Calculated properties

Formula & Case & Theory & Remark & Free energy of adsorption with harmonic vibrational contributions at 200 °C and 10 Pa [eV] & Free energy of adsorption with harmonic vibrational contributions at 300 °C and 10 Pa [eV] & Free energy of adsorption with harmonic vibrational contributions at 400 °C and 10 Pa [eV] \\
\hline
CH3CH(CH3)NCHCHNC(CH2)CH3 adsorbed on δ-Ni2Si(100) (b < a < c setting) with Ni termination & - & optB88-vdW//rev-vdW-DF2 & the same calculation in rev-vdW-DF2 missed its lab check on binding energies & -1.30 & -0.95 & -0.60 \\
N2H4 adsorbed on Rh(111) & - & RPBE//rev-vdW-DF2 & the same calculation in rev-vdW-DF2 missed its lab check on binding energies & 0.68 & 0.93 & 1.18 \\
Co(0001) with adsorbed SiCl4 & - & r2SCAN+rVV10//rev-vdW-DF2 & the same calculation in rev-vdW-DF2 missed its lab check on binding energies & 0.63 & 0.85 & 1.08 \\
TiF4 adsorbed on the Al-terminated Al3Ti(110) surface & - & RPBE//rev-vdW-DF2 & the same calculation in rev-vdW-DF2 missed its lab check on binding energies & 0.11 & 0.39 & 0.66 \\
Si3H8 adsorbed on Si-terminated Mo3Si(110) & - & RPBE//rev-vdW-DF2 & the same calculation in rev-vdW-DF2 missed its lab check on binding energies & 0.50 & 0.80 & 1.11 \\
TaBr5 adsorbed on the Al-terminated Al3Ta(110) surface & - & r2SCAN+rVV10//rev-vdW-DF2 & the same calculation in rev-vdW-DF2 missed its lab check on binding energies & -1.25 & -0.98 & -0.71 \\
CH3Br adsorbed on (10-11)-oriented ε-TaN terminated by nitrogen atoms & - & rev-vdW-DF2 & this method missed its lab check on binding energies & -0.16 & 0.07 & 0.28 \\
Mo(110) with adsorbed POF3 & - & r2SCAN+rVV10//rev-vdW-DF2 & the same calculation in rev-vdW-DF2 missed its lab check on binding energies & -0.69 & -0.44 & -0.20 \\
CH3OH adsorbed on Pt(111) & - & rev-vdW-DF2 & this method missed its lab check on binding energies & 0.60 & 0.82 & 1.05 \\
AlH2(iPr-amd) adsorbed on Al/Co-terminated CoAl(110) & iPr-amd: N,N'-diisopropylacetamidinate & r2SCAN+rVV10//rev-vdW-DF2 & the same calculation in rev-vdW-DF2 missed its lab check on binding energies; the slab's lower magnetic state isn't used & -3.03 & -2.74 & -2.45 \\
Ir(211) with adsorbed CH3CHCH2 & - & optB88-vdW//rev-vdW-DF2 & the same calculation in rev-vdW-DF2 missed its lab check on binding energies & -0.67 & -0.41 & -0.14 \\
MoOBr2 adsorbed on the Si-terminated Mo5Si3(110) surface & - & optB88-vdW//rev-vdW-DF2 & the same calculation in rev-vdW-DF2 missed its lab check on binding energies & -2.61 & -2.29 & -1.97 \\
AlH2F adsorbed on Al-terminated RuAl(100) & - & rev-vdW-DF2 & this method missed its lab check on binding energies & -1.03 & -0.76 & -0.49 \\
SiH4(ads) on NiSi(111) with Ni/Si termination & - & optB88-vdW//rev-vdW-DF2 & the same calculation in rev-vdW-DF2 missed its lab check on binding energies & 0.63 & 0.81 & 0.99 \\
WO2 adsorbed on the Si-terminated (112) surface of tetragonal WSi2 & - & optB88-vdW//rev-vdW-DF2 & the same calculation in rev-vdW-DF2 missed its lab check on binding energies; the surface itself rearranges & -4.38 & -4.09 & -3.81 \\
MoO2I2(ads) on hex. MoSi2(10-11) (Si-term.) & - & rev-vdW-DF2 & this method missed its lab check on binding energies & -2.13 & -1.83 & -1.53 \\
Cu(111) with adsorbed CH3C(O)CHO & - & optB88-vdW//rev-vdW-DF2 & the same calculation in rev-vdW-DF2 missed its lab check on binding energies & 0.27 & 0.56 & 0.85 \\
Al(pentane-2,4-dionato)(CH3)2 adsorbate on RhAl(110) with mixed Al/Rh termination & acac: acetylacetonate & r2SCAN+rVV10//rev-vdW-DF2 & the same calculation in rev-vdW-DF2 missed its lab check on binding energies & -0.21 & 0.15 & 0.50 \\
CH2NH(ads) on NiAl(110) with Al/Ni termination & - & r2SCAN+rVV10//rev-vdW-DF2 & the same calculation in rev-vdW-DF2 missed its lab check on binding energies & -0.03 & 0.25 & 0.52 \\
H2 adsorbed on the Si-terminated TaSi2(10-12) surface & - & optB88-vdW//rev-vdW-DF2 & the same calculation in rev-vdW-DF2 missed its lab check on binding energies & 0.60 & 0.72 & 0.85 \\
SiH3I adsorbed on Si-terminated ZrSi2(021) (axes c < a < b) & - & r2SCAN+rVV10//rev-vdW-DF2 & the same calculation in rev-vdW-DF2 missed its lab check on binding energies & 0.66 & 0.90 & 1.14 \\
CH3CH(CH3)NCH2 adsorbed on the Si-terminated CoSi2(111) surface & - & r2SCAN+rVV10//rev-vdW-DF2 & the same calculation in rev-vdW-DF2 missed its lab check on binding energies & -0.33 & -0.04 & 0.25 \\
H2(ads) on HfN(100) with Hf/N termination & - & optB88-vdW//rev-vdW-DF2 & the same calculation in rev-vdW-DF2 missed its lab check on binding energies; the program warned about an electronic state & 0.71 & 0.88 & 1.05 \\
atomic F adsorbed on Si/Ti-terminated Ti5Si3(0001) & - & RPBE//rev-vdW-DF2 & the same calculation in rev-vdW-DF2 missed its lab check on binding energies; its magnetic state may differ from rev-vdW-DF2's; the program warned about an electronic state & -4.75 & -4.54 & -4.32 \\
SiCl4(ads) on IrSi(011) (b < a < c setting) with outermost Si layer & - & rev-vdW-DF2 & this method missed its lab check on binding energies & 0.74 & 0.97 & 1.19 \\
CH3F adsorbed on the Mo/N-terminated (001) surface of β-Mo2N & - & r2SCAN+rVV10//rev-vdW-DF2 & the same calculation in rev-vdW-DF2 missed its lab check on binding energies & 0.47 & 0.68 & 0.88 \\
surface-bound CO on aluminum-terminated θ-CuAl2(001) & - & r2SCAN+rVV10//rev-vdW-DF2 & the same calculation in rev-vdW-DF2 missed its lab check on binding energies & 0.43 & 0.68 & 0.93 \\
Al(CH3CH(CH2)CH3)2(Me-AMD) adsorbed on the Al/Sc-terminated Al3Sc(111) surface & Me-amd: N,N'-dimethylacetamidinate & optB88-vdW//rev-vdW-DF2 & the same calculation in rev-vdW-DF2 missed its lab check on binding energies & -0.01 & 0.34 & 0.68 \\
CH3NH2 on Si-terminated HfSi(210) (b < c < a setting) & - & r2SCAN+rVV10//rev-vdW-DF2 & the same calculation in rev-vdW-DF2 missed its lab check on binding energies & -0.37 & -0.13 & 0.11 \\
adsorbed CH3CHCCCH2 on the Ru/Si-terminated (110) surface of CsCl-type RuSi & - & rev-vdW-DF2 & this method missed its lab check on binding energies & -0.91 & -0.59 & -0.28 \\
atomic F on the mixed N/Ti-terminated TiN(100) surface & - & RPBE//rev-vdW-DF2 & the same calculation in rev-vdW-DF2 missed its lab check on binding energies & -4.12 & -3.91 & -3.71 \\
atomic Cl on the mixed Al/Ir-terminated IrAl(110) surface & - & optB88-vdW//rev-vdW-DF2 & the same calculation in rev-vdW-DF2 missed its lab check on binding energies & -2.29 & -2.09 & -1.89 \\